Calculated properties

Sn2Sb2SeTe4 (space group Cm), (010) surface, 6.1 Å film; PET-MAD-S 1.6 (machine-learned potential); surface energy 0.10 J/m2
(11-20)-oriented 2H-indium monoarsenide surface, 6.4 Å film; r2SCAN; surface energy 0.55 J/m2 [experiment: InAs (F-43m): surface energy = 0.43 J/m² (single crystal, (110) face, indentation)]
(110)-oriented NaCl-type caesium chloride surface, 22.5 Å film; PBEsol (remark: doubtful: it includes the strain energy of another functional's geometry); surface energy 0.20 J/m2
chalcopyrite CuInS2 (space group I-42d), (110) surface, 5.8 Å film; PBEsol; surface energy 0.50 J/m2
rammelsbergite (nickel diarsenide), (100) face, 9.5 Å film; PBE (remark: doubtful: it includes the strain energy of another functional's geometry); surface energy 1.18 J/m2
(001)-oriented tetragonal NaMgAs surface (space group P4/nmm, No. 129), 14.2 Å film; LAK (remark: doubtful: it includes the strain energy of another functional's geometry); surface energy 0.32 J/m2
PtNiTe2 (space group R3m), (11-20) surface, 5.8 Å film; PBEsol; surface energy 0.63 J/m2
(100)-oriented monoclinic YSc4N5 surface (space group C2/m, No. 12), 13.9 Å film; PBEsol; surface energy 3.07 J/m2